Simulation summary

Compound; Space group; System; Theory; ΔE_sub [eV]
anticotunnite Mg2Si; -; point defect Cu_{Mg} (12-fold site), 1-in-16 replacement; DFT (PBEsol); 0.22
orthorhombic Mo5W7; Cmmm; W-site vanadium (site 2 of 3), 1-in-14 replacement; r2SCAN+D3(BJ); -0.47